Crystal & Space group & Case & Theory & Density of states within about 0.4 eV of the Fermi level [states/eV per atom] \\
\hline
B2 IrAl & Pm-3m & Rh substituting for Ir, 1 in 16 & r²SCAN+SOC & 0.309 \\